InGaZnO4 with an amorphous structure, Ga atom (bonded to 4 O; 3.82 Å from the defect) at an O vacancy holding one H (charge +1; as H on metal; the missing O was bonded to 3 In and 1 Ga; nearest metals In at 2.1 Å, In at 2.2 Å, Ga at 2.3 Å, In at 2.3 Å and Ga at 3.3 Å)
functional: r²SCAN
remark: such values missed their lab check; a learned potential made the glass
nuclear quadrupole coupling constant C_Q of ⁷¹Ga: 24.8 MHz
η (EFG): 0.76

α-cristobalite SiO2(101) with a single-silanol density of 4.9 nm⁻², loss peak (mostly the O-H stretch of weakly hydrogen-bonded OH bonded to Si) in the infrared difference spectrum (after less before, reacting groups only, field normal to the surface, 20 cm-1 line width) of the step O-H* + InMe3 → O-InMe2* + CH4, simulation cell of 1.6 nm²
functional: r²SCAN+rVV10
remark: such values missed their lab check in r2SCAN+rVV10; the product may have lower forms
harmonic vibrational wavenumber ν̃: 3697 cm-1

bare Ru(0001), reaction [C5H14NSi]* + Ru(EtCp)(NC4H4) → EtCp* + [C5H14NSi]Ru(NC4H4)* (Ru(EtCp)(NC4H4) = (ethylcyclopentadienyl)(pyrrolyl)ruthenium) at a full inhibitor layer of (dimethylamino)trimethylsilane (bound by SiMe3(NMe2) → SiC5H14N* + ½ H2; 1.9 per nm²), 1.57 nm² cell
functional: r²SCAN+rVV10
remark: not checked against measurements; from a constrained structure, not a true saddle
TS energy relative to separated reactants: 4.23 eV
activation barrier from the adsorbed state: 4.95 eV

monoclinic HfO2 (space group #14), B_i defect, charge -1, atom: Hf with 7 O at 2.12 to 2.27 Å and 1 B at 2.31 Å, 2.3 Å from the defect
functional: r²SCAN
Hf Bader charge q (ground state): 2.45 e
Δq_Bader(Hf) relative to the pristine bulk: -0.20 e

H-passivated Si(110) surface with one H bonded to each top-layer Si, band of the Si-H stretch of SiH bonded to three Si (the lower in wavenumber of 2 such; one mode per cell) at the reacting site after the step Si-H* + SiMe3(NMe2) → Si-SiMe3* + HNMe2, simulation cell of 1.3 nm²
functional: GGA-PBEsol
remark: not checked against measurements; the product may have lower forms; rough, from few k-points
IIR per cell (in-plane, x + y): 62 km/mol